{"compound": "fluorite-type AuIn2", "system": "+1.8% [001]/[110] shear strain", "method": "LDA", "remark": "doubtful: the k-mesh, or the interpolation on it, may be too coarse", "DOS within ~0.2 eV of E_F [states/eV per atom]": 0.346, "mean Fermi speed [10⁵ m/s]": 11.51}